Computed values

Compound, Symmetry, System, Functional, Remark, Result
La-Ni-Ga compound LaNi2Ga, P63/mmc, "(10-10)-oriented surface, 14.4 Å slab", DFT-LDA, doubtful: it includes the strain energy of another functional's geometry, specific surface energy 1.80 J m-2
La-Y-In compound La3YIn4, P4/mmm, "Ag atom occupying an In lattice site (8-fold site), substituted fraction x = 1/16", r²SCAN, -, "lattice parameter a 3.885 angstrom; lattice constant c 15.73 angstrom; ⟨dNN⟩ (dopant site, 8-fold coordination) 3.366 angstrom; volume change per atom -0.490 %"
YbBr2 (ytterbium bromide), Pnnm, "(110)-oriented surface, 9.3 Å slab", sX-LDA, 4f levels left out, E_vac − E_CBM 3.21 eV
Ba8IrO2 (barium iridium oxide), P-1, "neutral missing Ba atom (4-fold site), 33-atom supercell, elemental reference states", HSE, doubtful: it includes the strain energy of another functional's geometry, defect formation energy 1.17 eV